Calculated properties

At the DFT-HSE06 level, nitrogen vacancy near the Al2O3/Al0.25Ga0.75N(0001) interface (4.0 Å inside Al0.25Ga0.75N from interface 1, where its Ga face (0001) meets Al2O3, site with bonds to 2 Al and 2 Ga) (remark: one site in one model; this method missed its lab check) shows a vertical level above valence band of Al0.25Ga0.75N (charge 0 to -1) of 4.28 eV, a relaxation energy after the vertical transition (charge 0 to -1) of 0.72 eV, a vertical level above valence band of Al0.25Ga0.75N (charge -1 to 0) of 2.77 eV, a relaxation energy after the vertical transition (charge -1 to 0) of 0.80 eV and a mass-weighted displacement ΔQ between the charge states (0/-1) of 2.5 amu^½ Å.

According to DFT-HSE06, an N vacancy near the interface of Si3N4 on polar Al0.25Ga0.75N surfaces (4.0 Å inside the a-Si3N4 layer, measured from interface 2 with the N-face (000-1) of Al0.25Ga0.75N, site bonded to 3 Si atoms) (remark: one site in one model; a metastable level; this method missed its lab check) has a vertical level above valence band of Al0.25Ga0.75N (charge +2 to +1) of 2.99 eV, a relaxation energy after the vertical transition (charge +2 to +1) of 1.54 eV, a vertical level above valence band of Al0.25Ga0.75N (charge +1 to +2) of 0.33 eV, a relaxation energy after the vertical transition (charge +1 to +2) of 1.13 eV and a mass-weighted displacement ΔQ between the charge states (+2/+1) of 3.3 amu^½ Å.